Fe7Co (space group P-6m2) / EAM (force field) / lowest zone-center optical phonon frequency (negative if imaginary) 38.06 cm^-1
RhCu2Al3 (space group P-3m1) / DFT-PBEsol / lowest zone-center optical phonon frequency (negative if imaginary) 109.7 cm^-1
D022 WNi$_3$ / MACE-MPA-0 (machine-learned potential) / lowest zone-center optical phonon frequency (negative if imaginary) 143.3 cm^-1
niobium vanadium tungsten carbide (Nb$_2$VWC$_3$) (space group R3m) / DFT-PBEsol / lowest zone-center optical phonon frequency (negative if imaginary) 99.47 cm^-1
MnCoGa (space group I4mm) / DFT-r2SCAN / lowest zone-center optical phonon frequency (negative if imaginary) 198.5 cm^-1
hafnium zirconium nitride (Hf$_2$ZrN) (space group Cmmm) / SevenNet-l3i5 (machine-learned potential) / lowest zone-center optical phonon frequency (negative if imaginary) 89.09 cm^-1
ordered Hf$_{0.5}$Ti$_{1.5}$Pd (space group P4mm) / DFT-PBEsol / lowest zone-center optical phonon frequency (negative if imaginary) 90.25 cm^-1
intermetallic TaIr$_2$ (space group I4$_1$/amd) / DFT-PBEsol / lowest zone-center optical phonon frequency (negative if imaginary) 53.17 cm^-1
Hf6NiSe2 (space group P-62m) / DFT-PBEsol / lowest zone-center optical phonon frequency (negative if imaginary) 83.12 cm^-1
intermetallic Sc$_2$HfIn (space group P4/mmm) / DFT-PBEsol / lowest zone-center optical phonon frequency (negative if imaginary) 93.62 cm^-1
intermetallic Ba$_2$CuZn (space group P6$_3$/mmc) / DFT-PBEsol / lowest zone-center optical phonon frequency (negative if imaginary) 14.30 cm^-1
barium indium arsenide (Ba$_3$In$_2$As$_4$) (space group C2/m) / PET-MAD-S 1.6 (machine-learned potential) / lowest zone-center optical phonon frequency (negative if imaginary) 47.79 cm^-1
CoNiGeSi (space group Pmm2) / PET-OMat-S (machine-learned potential) (remark: doubtful: it relaxed to a cell whose proportions differ from the given one's by over 8%) / lowest zone-center optical phonon frequency (negative if imaginary) 143.1 cm^-1
tantalum niobium germanide (TaNbGe) (space group Pnma) / SevenNet-l3i5 (machine-learned potential) / lowest zone-center optical phonon frequency (negative if imaginary) 69.67 cm^-1
francium rubidium tantalum telluride (FrRb$_2$TaTe$_4$) (space group I-42m) / DFT-PBEsol / lowest zone-center optical phonon frequency (negative if imaginary) 28.63 cm^-1
intermetallic AgCu$_2$Al$_4$ (space group I4mm) / EAM (force field) / lowest zone-center optical phonon frequency (negative if imaginary) 60.74 cm^-1